{"formula": "tetragonal AlBSb₂", "sg": "P4̄m2, #115", "xc": "LDA", "lowest zone-centre optic mode frequency (negative when imaginary) [cm-1]": 44.58}